Calculated properties

formula  symmetry  case  theory  result
Fe2Mn3Ni3  P-4m2  on the lattice of Fe2Pt3Ni3  GGA-PBE  highest spin magnetic moment among all atomic sites 3.437 μ_B
HfNi5  F-43m  -  GGA-PBEsol  DOS within ~0.2 eV of EF 1.098 states/eV per atom